Calculated properties

When Bi₂Ge₂PoTe₄ (R3m, No. 160) is calculated with hybrid DFT (HSE06), the computed smallest direct band-gap energy E_g,dir is 0.59 eV.

When ZrTi₂O₂ (Cmmm, No. 65) is calculated with DFT (r2SCAN), the theoretical density is 5.94 g/cm³, the cohesive energy is 6.47 eV/atom and the total density of states (TDOS) at E_F is 0.331 per eV per atom.

We ran r2SCAN+U on Ca2MnOsO6 (P21/c) and found that its magnetic moment is 0.00 μ_B/atom.

We ran hybrid DFT (HSE06) on Ag₂HgO₂ (Ibam, No. 72) and found that its computed bandgap is 1.37 eV.

When CaFeO(PO₄) (C2/c, No. 15) is calculated with DFT (r2SCAN), the formation energy from the elements is -2.57 eV/atom.

We ran optB86b-vdW on PdIn4Br4 (P-43m) and found that its theoretical density is 5.23 g/cm³ and its formation energy with respect to competing phases is 211 meV atom⁻¹.

We ran DFT (r2SCAN) on FeBO₃ (P6₃22, No. 182) and found that its magnetic moment is 0.00 μ_B/atom.

When Rb2LiLuF6 (Fm-3m) is calculated with TASK, the computed smallest vertical gap minus fundamental gap at the TASK level is 0.00 eV.

We ran r2SCAN+rVV10 on TlLaMnO4 (P4/nmm) (remark: the magnetic order is undecided) and found that its largest atom-resolved magnetic moment is 2.28 μ_B, its magnetic polarization J is 0.35 T and its E(lowest non-FM order) − E(FM) is 0.0 meV per magnetic atom.

We ran r2SCANh on AgHTeO3 (P21) and found that its computed bandgap is 3.47 eV.

Measurements on Zr (P63/mmc) find a density of 6.51 g/cm³ and a cohesive energy of 6.34 eV per atom (heat of sublimation). We ran DFT (PBE) on Zr (Pm-3n, No. 223) and found that its theoretical density is 6.60 g/cm³, its cohesive energy is 6.06 eV/atom and its total density of states (TDOS) at E_F is 2.07 per eV per atom.

When MnFe₂B (I-4, No. 82) is calculated with DFT (r2SCAN), the formation energy from the elements is -0.16 eV/atom.

We ran DFT (PBE) on CsB₂F₇ (C2, No. 5) and found that its computed bandgap is 7.69 eV.

When K₂MoO₄ (Fd-3m, No. 227) is calculated with an optimally tuned hybrid (PBE-based), the tuned SR EXX fraction is 27.9 % and the quadratic spread of the Wannier function used to tune the functional is 3.13 Å².

We ran DFT (PBE) on C15 ZrNi₂ and found that its computed bandgap is 0.00 eV.

When Na₆VO₅Br (F-43m, No. 216) is calculated with DFT (r2SCAN), the theoretical density is 2.66 g/cm³, the formation energy with respect to competing phases is 5 meV atom⁻¹ and the cohesive energy is 4.09 eV/atom.